Simulation summary

According to PET-OMAD-S (machine-learned potential), BaHg2PAs (P4mm, No. 99) has a formation enthalpy of -0.31 eV per atom.